Compound, System, Functional, Remark, Result
F-43m InP host with aluminum incorporated at 1.56% of the indium lattice positions (3.1×10²⁰ cm⁻³), "periodic impurity array (q = 0), undoped r2SCAN+rVV10 latt. params., w/o SOC", LAK on r²SCAN geometries, not checked against measurements, electron–dopant scattering potential (rms matrix element × cell volume) for states 0.93 Å⁻¹ apart and 0.88 eV from the band edge 27 eV Å³
orthorhombic Hf0.5Zr0.5O2(100)/amorphous SiO2 stack, O atom (bonded to 2 Hf at 2.12 to 2.19 Å and 2 Zr at 2.14 to 2.29 Å; 2.4 Å from the defect's centre; 5.1 Å into the orthorhombic Hf0.5Zr0.5O2 from the interface) at an O vacancy (charge 0; 5.9 Å into the orthorhombic Hf0.5Zr0.5O2 from the interface) in a stack, PBEsol ΔSCF on HSE06 geometries, atoms' shifts narrowly missed their lab check; one small model of the interface; the alloy is an ordered stand-in, "O 1s core-level binding-energy shift relative to the mean line inside the defect-free orthorhombic Hf0.5Zr0.5O2 0.27 eV; O 1s shift, initial-state part, relative to the mean line inside the defect-free orthorhombic Hf0.5Zr0.5O2 0.34 eV; final-state binding-energy shift ΔE_final of O 1s w.r.t. the interior average of defect-free o-phase Hf0.5Zr0.5O2 -0.07 eV"
β-Si3N4(0001) with 6.0 NH2 and 6.0 NH per nm², "etch step (*N)2(*NH)ZrF + HF(g) + H2O(g) → (*N)2ZrF2···*NH2 + H2O(g) (HF adding across the Zr-N back bond (to *NH), with H2O as the proton's relay; Zr in place of the reacting Si atom; the site also has a dative bond to *NH), 1.50 nm² cell", transition-state theory on HSE06-D3(BJ)//r²SCAN+rVV10 with a ωB97M-V cluster correction, r2SCAN+rVV10 missed its lab check on barriers; a proton is already shared or passed in the adsorbed state, log₁₀[k(25 °C)/s⁻¹] for reaction from the adsorbed complex 3.9; log₁₀[k(250 °C)/s⁻¹] for reaction from the adsorbed complex 7.4; log₁₀[k(600 °C)/s⁻¹] for reaction from the adsorbed complex 9.3
"substrate-free ZrO2 film with a thickness of 12 cation layers, cut parallel to the (011) plane of the polar Pca21 crystal", "polar axis along c, clean surfaces", r²SCAN+rVV10, not checked against measurements; it may have no barrier to the lower form; only metastable, ⟨M–O⟩ bond length of 2-coordinated O at the positive polar (P⁺) termination 2.02 angstrom; mean Bader charge q_B of μ_2-O at the surface on the positive side of the polarization -1.31 e; ⟨M–O⟩ bond length of 3-coordinated O at the positive polar (P⁺) termination 2.14 angstrom; mean Bader charge q_B of μ_3-O at the surface on the positive side of the polarization -1.32 e